compound  system  functional  remark  DW width 2ξ from tanh fit [Å]
the 180° domain wall on (100) in tetragonal PbTiO3  at -2% biaxial strain across the polar axis  PBEsol  the same calculation in r2SCAN+rVV10 missed its lab check  2.1
LiTaO3 (space group R3c), 180° domain boundary on (11-20)  the Y wall  r2SCAN  -  2.8